Calculated properties

1. clean Si(001)-2×1, reaction Ge2H6(g) → Ge2H5* + H* (dissociative adsorption) at neighbouring atoms of two dimers in one row (bare Ge and bare Ge), 2.36 nm² cell: r2SCAN+rVV10 change in activation energy on including ZPE, with the adsorbed state as the initial state -0.07 eV, ΔE_ZPE of the TS with respect to the separated reactants -0.05 eV, ΔZPE_ads before reaction 0.01 eV, ΔE_ZPE of the product state, referenced to the separated reactants 0.01 eV
2. an adlayer of Cp on Hf/N-terminated HfN(100), 1.54 nm² cell: RPBE//rev-vdW-DF2 (remark: not checked against measurements; the program warned about an electronic state) mean reaction energy per adsorbate for forming the adlayer from CH4(g) and H2(g), at 3.2 nm⁻² 5.97 eV, mean reaction energy per adsorbate for forming the adlayer from CH4(g) and H2(g), at 3.9 nm⁻² 6.31 eV, mean reaction energy per adsorbate for forming the adlayer from CH4(g) and H2(g), at 4.5 nm⁻² 6.56 eV